Calculated properties

rhombohedral AlInS3 (R3c, #161); SCAN (remark: doubtful: it includes the strain energy of another functional's geometry); formation energy per atom: -0.98 eV/atom
BaPdF6 (Fm-3m); GGA-PBEsol (remark: without LO-TO splitting); highest-frequency Γ mode without LO–TO splitting: 592 cm-1
orthorhombic C2Mo2NNb (Amm2, #38); HSE (remark: without LO-TO splitting); highest-frequency Γ mode without LO–TO splitting: 652 cm-1
orthorhombic CoTa5 (Cmmm, #65); r²SCAN; total magnetic moment per atom: 0.14 μ_B/atom
beta-MnNi; HISS; theoretical electronic band gap: 0.00 eV [expt.: MnNi (L1_0, P4/mmm): band gap = 0 eV (a metal, no gap)]
triclinic GeHg3O4 (P1, #1); r2SCAN+D3(BJ); formation energy per atom: -0.87 eV/atom
tetragonal Ag2GeLaSi (I4mm, #107); SevenNet-0 (machine-learned potential) (remark: without LO-TO splitting); highest-frequency Γ mode without LO–TO splitting: 322 cm-1
rhombohedral Al2In3P4Sb (R3m, #160); r2SCAN+SOC; N(E) within ~0.2 eV of E_F: 0.038 states/eV per atom
alpha-O2Pb (Pbcn, #60), +0.5% axial strain in the [100] direction; r²SCAN; strain energy E_s: 0.100 meV atom⁻¹; σ_uniaxial (tensile > 0): 0.477 GPa
rhombohedral Ag2BaMg (R-3m, #166); r²SCAN; theoretical electronic band gap: 0.00 eV
orthorhombic PtSb2Sr (Cmmm, #65); HISS; N(E) within ~0.2 eV of E_F: 0.095 states/eV per atom; G_VRH: 24.53 GPa; Young's modulus (Voigt–Reuss–Hill average): 63.77 GPa; Poisson's ratio (Voigt–Reuss–Hill average): 0.300; longitudinal sound velocity v_l (polycrystalline): 3.297 km/s; polycrystalline shear wave velocity: 1.763 km/s
gamma-N4Si3; HSE06+BSE; refractive index at 589 nm including excitonic effects: 2.264 [expt.: N4Si3 (amorphous, noncrystalline): refractive index = 2.066 (at 413.3 nm)]
triclinic Cl6PtSe2 (P-1, #2); vdW-DF3-opt2; formation energy per atom: -0.49 eV/atom
Ti7Cr (Cmmm); HSE (remark: without LO-TO splitting); highest-frequency Γ mode without LO–TO splitting: 296 cm-1
Be2Cd2SeTe3 (Fmm2); DFT-LDA; theoretical lowest direct bandgap: 1.151 eV
orthorhombic BFSe (Amm2, #38), cell parameters taken from BSF; r2SCAN+D3(BJ) (remark: without LO-TO splitting); highest-frequency Γ mode without LO–TO splitting: 1361 cm-1